Simulation summary

HSE06 hybrid DFT run on wurtzite GaN in P63mc, Al on Ga's site next to F on N's site, charge +1, spin 1/2, about Cs symmetry, nucleus: Ga with 3 N at 1.94 Å, with the most spin (remark: this charge is never the stable one; the isotropic part lacks core polarization) finished: ⁶⁹Ga isotropic hyperfine coupling = 1499 MHz, axial hyperfine coupling constant b of ⁶⁹Ga (with A∥ = a + 2b) = 79.5 MHz